Calculated properties

amorphous InGaZnO₄ quenched at 3 K/ps, O atom (bonded to 2 In, 1 Ga and 1 Zn; 3.17 Å from the defect) at interstitial H (charge +1; as a hydroxyl; nearest metals Zn at 2.4 Å, In at 2.7 Å, Zn at 2.9 Å, Ga at 3.0 Å and Zn at 3.0 Å) by LAK on r²SCAN geometries (remark: such values missed their lab check; a learned potential made the glass; includes a lasting rearrangement of the glass) => C_Q(¹⁷O) 3.86 MHz